DFT results

DFT (LDA) run on ordered Sn₀.₂Si₀.₈C (space group P3m1), indium replacing tin (In_Sn), 1 out of 4 (remark: doubtful) finished: ΔE_sub = 0.9 eV
DFT (PBE) run on Sr2NCl (space group R-3m), O substituting for N, under +1% of biaxial strain in the (0001) plane, 1 in 7 (remark: doubtful: it includes the strain energy of another functional's geometry) finished: ΔE_sub = -2.9 eV
PET-MAD-S 1.6 (machine-learned potential) run on MgZn2O3 (space group I-4m2), Y substituting for Mg, under -2.4% of biaxial strain in the (001) plane, 1 in 5 finished: ΔE_sub = -1.0 eV
r2SCAN+SOC run on ZrOs₂ (space group P6₃/mmc), scandium replacing zirconium (Sc_Zr), 1 out of 12 (remark: doubtful: it includes the strain energy of another functional's geometry) finished: ΔE_sub = 0.0 eV